Calculated properties

PBEsol predicts that the band of the antisymmetric stretch of H bonded to two Si (one mode per cell) at the reacting site after the step Si2H6(g) → Si2H5* + H* (at the two atoms of one dimer (bare Si and bare Si)) on clean Si(001)-(2×1) surface (2.4 nm² cell) (remark: the product may have lower forms) has a harmonic wavenumber of 1724 cm-1.